amorphous SiO2 surface at a coverage of 4.1 Si-CH3 groups per nm², C atom (bonded to 3 H and C; C-C 1.51 Å) of intact adsorbed AlMe2(OiPr), coverage 0.69 per nm² | r2SCAN ΔSCF on r2SCAN+rVV10 geometries (remark: not checked against measurements; one small patch, and a learned potential made the glass) | core-level C 1s binding-energy shift (relative to C bonded to 3 H and C in gaseous AlMe2(OiPr)): -0.12 eV | initial-state part of the C 1s shift (relative to C bonded to 3 H and C in gaseous AlMe2(OiPr)): 0.77 eV | final-state (screening) part of the C 1s shift (relative to C bonded to 3 H and C in gaseous AlMe2(OiPr)): -0.89 eV
Mo(110), with half a layer of O in threefold hollows (2×1), C atom (in C6H16NSi; bonded to H, N and 2 C; one of 2 alike) of reacted SiH3(NiPr2) (split into C6H16NSi (on O) and H (on Mo)), coverage 0.89 per nm² | PBEsol ΔSCF on r2SCAN+rVV10 geometries (remark: not checked against measurements; other products may be lower; the hole is probably overscreened in this small cell) | core-level C 1s binding-energy shift (relative to C bonded to H, N and 2 C in gaseous SiH3(NiPr2), after adding the adsorbate-free surface's work function): -0.43 eV
clean Ru(0001), C atom (bonded to H and 2 C, and to 2 Ru of the surface) of intact adsorbed (benzene)(1,3-cyclohexadiene)ruthenium, coverage 0.99 per nm² | r2SCAN ΔSCF on r2SCAN+rVV10 geometries (remark: not checked against measurements; partly dissociated, with a bond stretched by over 18%; at best metastable, as a reacted form is lower) | core-level C 1s binding-energy shift (relative to C bonded to H, 2 C and Ru in gaseous Ru(C6H6)(chd), 1.41, 1.42 and 2.24 Å from its heavy neighbours, after adding the adsorbate-free surface's work function): -0.58 eV | initial-state part of the C 1s shift (relative to C bonded to H, 2 C and Ru in gaseous Ru(C6H6)(chd), 1.41, 1.42 and 2.24 Å from its heavy neighbours, after adding the adsorbate-free surface's work function): 2.03 eV | final-state (screening) part of the C 1s shift (relative to C bonded to H, 2 C and Ru in gaseous Ru(C6H6)(chd), 1.41, 1.42 and 2.24 Å from its heavy neighbours, after adding the adsorbate-free surface's work function): -2.61 eV